crystal  system  theory  remark  Si 2p3/2 binding energy (referenced to the vacuum level of the adsorbate-free surface, calibrated to one measured line) [eV]  ΔBE(Si 2p3/2) vs. the substrate peak [eV]
F-terminated Si(100)-(2×1) (one F per dimer atom)  Si atom (in C3H9Si; bonded to 3 C, and to F of the surface) of reacted SiHMe3 (split into C3H9FSi (with F from the slab, with no bond to the surface) and H (on Si)), coverage 0.85 per nm²  PBEsol ΔSCF on r²SCAN+rVV10 geometries  its lab check passed, but had no case like this; other products may be lower  107.00  1.36